First-principles data

Formula, Symmetry, Theory, Electron band mass [m_e]
CdCl₆CsSc, "P312, no. 149", LDA, 1.31
ordered AgAl₀.₅Ga₀.₅S₀.₅Se₁.₅, "P1, no. 1", WC, 0.13
Cs2MgMnF6, P4/mmm, PBEsol+U, 0.43
ordered Mg₀.₅Zn₀.₅In₂SiN₄, "Amm2, no. 38", MS2, 0.16
NaZnAsO4, I-4, mBEEF, 0.45
O₃SrTc, "C2/m, no. 12", r2SCAN+D3(BJ)-ATM, 1.67
Al₂As₅Ga₃InP, "Cm, no. 8", TPSS, 0.06
AlCdCuS₃, "Cm, no. 8", r2SCAN, 0.21